Computed values

compound & space group & case & method & remark & local magnetic moment on the solute atom [μB] & change in total magnetic moment due to the defect [μB] \\
\hline
theta-TaN & P-6m2 & Re on Ta's site next to a vacancy of Ta, in the lowest form on its migration path & GGA-PBEsol & not checked against measurements & 0.0 & 0.0 \\